First-principles data

With HISS, we obtain for F on O's site in amorphous InGaZnO4 of low density (5.24 g/cm³) (at an O site originally bonded to Zn at 2.02 Å, Zn at 2.04 Å, In at 2.22 Å, In at 2.23 Å) (remark: a learned potential made the glass; not checked against measurements; one site in one model) a reaction energy of filling the O vacancy (negative if favourable) (from ½F2, charge 0 when empty and +1 when filled, Fermi level at the conduction band minimum) of -4.83 eV and a reaction energy of filling the O vacancy (negative if favourable) (from ½F2, charge +2 when empty and +1 when filled, Fermi level at the conduction band minimum) of -5.65 eV.